Computed values

[DFT (PBEsol)] Sc3RhNi2 (space group P4/mmm): electronic density of states near the Fermi level (within about 0.2 eV) = 0.529 states/eV per atom, Hill shear modulus = 52.73 GPa, VRH Young's modulus = 139.3 GPa, elastic tensor component C11 = 198.3 GPa, elastic tensor component C12 = 94.44 GPa, elastic tensor component C13 = 96.84 GPa
[MACE-MPA-0 (machine-learned potential)] LaIrAl2 (space group Cmcm): E_form = -0.8 eV atom⁻¹
[DFT-LDA] rhombohedral perovskite LaAlO3, In dopant on an Al site (InAl), 1 out of 8 (remark: doubtful: it includes the strain energy of another functional's geometry): substitution energy E_sub = 5.6 eV
[optB88-vdW] Sr3CoRh2Ir3Ge6 (space group F222) (remark: doubtful: it includes the strain energy of another functional's geometry): E_form = -0.7 eV atom⁻¹
[r²SCAN+rVV10] CuNi5Te8 (space group I-4m2), neutral N at an interstitial site (N_i), supercell size: 28 atoms, reference: pure elements: ΔE_f = 2.8 eV
[r2SCAN meta-GGA] Ba9In4 (space group I4/m), (101) surface, 5.4 Å film: E_vac − E_F = 2.2 eV
[PET-OMat-S+D3(BJ) (machine-learned potential)] CsRbAuP (space group Amm2), Te dopant on a P site (TeP) (6-fold site), 1 out of 8: substitution energy E_sub = -0.3 eV
[HSE06 hybrid DFT] Cs2VF4 (space group I4/mmm), S dopant on a F site (S_F) (next to 1 V), 1 out of 20 (remark: not the ground state; doubtful: it includes the strain energy of another functional's geometry): substitution energy E_sub = 4.2 eV
[HISS] NaO2Cl(010) surface (space group C2/c), 12.9 Å thick layer (remark: doubtful: it includes the strain energy of another functional's geometry): E_surf = 0.2 J m⁻²
[DFT (PBEsol)] PdCu5Zn6 (space group Cmmm): lowest zone-center optical phonon frequency (negative if imaginary) = 89.17 1/cm
[DFT-LDA] Sr2TiRuO6 (space group Fm-3m), neutral vacant Sr site (VSr), supercell size: 40 atoms: electronic density of states near the Fermi level (within about 0.4 eV) = 0.488 states/eV per atom, spin polarization near E_F = -1.98 %, net spin magnetic moment per cell = 3.261 Bohr magnetons, largest local magnetic moment (spin contribution) = 0.504 Bohr magnetons
[r²SCAN+D4] RaBiO2I (space group Cmcm), Te dopant on an I site (TeI), 1 out of 8: net spin magnetic moment per cell = 1 Bohr magnetons, largest local magnetic moment (spin contribution) = 0.715 Bohr magnetons